Calculated properties

- Sr2Fe3RuSi4 in P4/nmm: r2SCAN shear modulus G 58 GPa, E-modulus 133 GPa
- Hf$_4$CrFeAl$_6$ in P$\bar{3}$m1: r2SCAN shear modulus G 98 GPa, E-modulus 233 GPa